When a polar o-phase (Pca21) Hf0.5Zr0.5O2 (100) film with 6 layers of metal ions and vacuum on both sides (polar axis c, Hf and Zr in alternate planes, 1×2 cell, bare, doped with 1 La for Hf and 1 F for O per 51 Å² cell, dopants in the middle layers) is calculated with LDA on r2SCAN+rVV10 geometries (remark: not checked against measurements), the lanthanum dissolution energy (hexagonal La2O3 + HF in, monoclinic HfO2 + H2O out) is -0.517 eV per La. When a polar o-phase (Pca21) ZrO2 (100) film with 6 layers of metal ions and vacuum on both sides (c-axis polarization, clean 1×2 cell, 1 substitutional La on Zr and 1 substitutional F on O per 51 Å² cell, dopants in the surface layer of cations) is calculated with LDA on r2SCAN+rVV10 geometries (remark: not checked against measurements; the doped film is only metastable), the lanthanum dissolution energy (hexagonal La2O3 + HF in, monoclinic ZrO2 + H2O out) is -2.524 eV per La and the change in the vacuum level difference across the slab relative to the undoped slab (surface closer to the dopants minus surface farther away) is -0.75 eV.